First-principles data

r2SCAN gives RhAgCu₂ (Pmm2, #25) a bulk modulus of 166 GPa.